{"compound": "MgSnS2", "space_group": "P4/nmm", "system": "at 6 GPa", "method": "r2SCAN+rVV10", "mean atomic volume [Å^3/atom]": 21.0}
{"compound": "AgCrS2", "space_group": "P-3m1", "system": "on the lattice of NaCrS2", "method": "r2SCAN meta-GGA", "net magnetization [Bohr magnetons per atom]": 0.75}
{"compound": "LuGaAl₂O₆", "space_group": "#146", "method": "HSE06@PBE", "calculated VBM–CBM gap [eV]": 5.86}
{"compound": "WMoS₂Se₂", "space_group": "#156", "system": "-0.5% biaxial strain in the (0001) plane", "method": "PET-OMat-S+D3(BJ) (machine-learned potential)", "E_strained − E_unstrained [meV per atom]": 0.703, "⟨σ_∥⟩ (tension positive) [GPa]": -1.220}
{"compound": "CrVO₃", "space_group": "#146", "method": "PBE+rVV10L", "density of states N(E) averaged over approximately E_F ± 0.2 eV [states/eV per atom]": 0.718, "spin polarization P close to the Fermi level [%]": 25.86, "largest local spin magnetic moment μ_spin [μ_B]": 2.537}
{"compound": "Sc₂AlN₃", "space_group": "#12", "method": "GGA-PBE", "mean atomic volume [Å^3/atom]": 10.6}
{"compound": "Ti₄NiCu₃Al₄", "space_group": "#6", "system": "+1.5% biaxial strain in the (001) plane", "method": "GGA-PBE", "distance from Cu to its farthest first-shell neighbor [Å]": 2.936, "out-of-plane strain normal to (001) [%]": -0.888}
{"compound": "TaTiSi₂", "space_group": "#65", "method": "vdW-DF-cx", "mean atomic volume [Å^3/atom]": 15.2}